Computed values

Crystal  System  Method  Remark  ΔE$_B$(Be 1s) relative to the perfect crystal [eV]
α-BeO  V$_{\mathrm{Be}}$–V$_{\mathrm{O}}$ complex, charge 0, atom: Be with 4 O at 1.56 to 1.70 Å, 2.6 Å from the defect  HSE06 ΔSCF on r²SCAN geometries  such values missed their lab check, which had only other elements  -0.71